Simulation summary

ordered BaIn2.5Al1.5 (space group C222, #21), Sn incorporated on the Al sublattice (5-fold site), 1-in-9 replacement by SG4 => density of states within about 0.4 eV of the Fermi level 0.334 states/eV per atom
LaScTiIr2 (space group I-4m2), Zr substituting for Sc, 1 in 5 by AM05 (remark: doubtful: the average over energy may be far from the value at the Fermi level itself, and can even change the other way) => density of states within about 0.4 eV of the Fermi level 0.914 states/eV per atom
Sc5Sb4Se (space group Immm, #71), neutral native Sb interstitial, 30-atom simulation cell by DFT (r2SCAN) => density of states within about 0.4 eV of the Fermi level 0.272 states/eV per atom
AgCuPS4 (space group I-4, #82), neutral antisite S on the Ag sublattice, 35-atom simulation cell by DFT (r2SCAN) => density of states within about 0.4 eV of the Fermi level 0.509 states/eV per atom
Fe2CoPd9 (space group P4/mmm, #123) by r²SCAN+rVV10 => density of states within about 0.4 eV of the Fermi level 0.761 states/eV per atom, spin polarisation near the Fermi level -45.37 %, largest spin moment on one atom 3.566 μB
Ca3Cu2Ni2As4 (space group P-3m1) by HSE12s => density of states within about 0.4 eV of the Fermi level 0.298 states/eV per atom
La5FeAg2 (space group Pbam) by DFT (PBEsol) => density of states within about 0.4 eV of the Fermi level 1.167 states/eV per atom
ordered YGa1.5Al1.5 (space group R-3m, #166) by MS0 => density of states within about 0.4 eV of the Fermi level 0.341 states/eV per atom
HfPtNi4 (space group F-43m, #216), neutral vacancy on the Hf sublattice, 24-atom simulation cell by DFT (LDA) (remark: doubtful) => density of states within about 0.4 eV of the Fermi level 1.490 states/eV per atom
Fe3Ir (space group Fm-3m, #225), neutral vacancy on the Fe sublattice (next to 8 Fe), 32-atom simulation cell by mBEEF => density of states within about 0.4 eV of the Fermi level 0.603 states/eV per atom, spin polarisation near the Fermi level -25.07 %, net spin moment of the cell 74.03 μB, largest spin moment on one atom 3.109 μB
Co3NiAs3S5 (space group R3, #146), Cu incorporated on the Co sublattice, 1-in-6 replacement by DFT (PBEsol) => density of states within about 0.4 eV of the Fermi level 0.479 states/eV per atom
TiNb2Mo (space group Fm-3m, #225), W incorporated on the Nb sublattice, 1-in-32 replacement by HISS => density of states within about 0.4 eV of the Fermi level 1.110 states/eV per atom
Ba2MgAu6Si (space group R-3m, #166) by r²SCAN-L => density of states within about 0.4 eV of the Fermi level 0.403 states/eV per atom
Mg3Zr (space group P4/mmm, #123), neutral native Mg interstitial, 32-atom simulation cell by hybrid DFT (HSE06) => density of states within about 0.4 eV of the Fermi level 0.448 states/eV per atom
Sc6Rh5Ge (space group Immm, #71), neutral antisite Ge on the Rh sublattice (site 3 of 3), 24-atom simulation cell by hybrid DFT (HSE06) => density of states within about 0.4 eV of the Fermi level 0.408 states/eV per atom
La3Pt4 (space group R-3), Lu substituting for La, 1 in 12 by r²SCAN+SOC => density of states within about 0.4 eV of the Fermi level 0.458 states/eV per atom
C15 TiCo2 (space group Fd-3m), Ge substituting for Ti, 25% Ge by hybrid DFT (HSE06) => density of states within about 0.4 eV of the Fermi level 0.741 states/eV per atom
TiNb7Al4C4 (space group P3m1) by MVS => density of states within about 0.4 eV of the Fermi level 0.348 states/eV per atom
HfPdNiAl (space group P-6m2, #187), neutral antisite Ni on the Hf sublattice (14-fold site), 32-atom simulation cell by DFT (LDA) => density of states within about 0.4 eV of the Fermi level 0.587 states/eV per atom
IrSn2 (space group Fm-3m, #225), Be incorporated on the Sn sublattice, 12.5% Be doping by hybrid DFT (HSE06) => density of states within about 0.4 eV of the Fermi level 0.391 states/eV per atom
Zr2WTi2C5 (space group R3m, #160), neutral vacancy on the C sublattice (next to 3 Ti and 3 Zr), 40-atom simulation cell by hybrid DFT (HSE06) => density of states within about 0.4 eV of the Fermi level 0.235 states/eV per atom
1T-TiS2, Cr incorporated on the Ti sublattice, 1-in-9 replacement by rVV10 (remark: doubtful: the moment doesn't fit the electron count, so bands are partly filled on this k-mesh) => density of states within about 0.4 eV of the Fermi level 0.259 states/eV per atom, spin polarisation near the Fermi level 34.50 %, net spin moment of the cell 2.631 μB, largest spin moment on one atom 2.415 μB
Ti4VAl2C3 (space group R3m), neutral C vacancy (site 2 of 3), 40-atom cell by DFT (PBEsol) => density of states within about 0.4 eV of the Fermi level 0.457 states/eV per atom
Sc2C (space group P-3m1), Ag substituting for Sc, 12.5% Ag by r²SCAN+SOC => density of states within about 0.4 eV of the Fermi level 0.434 states/eV per atom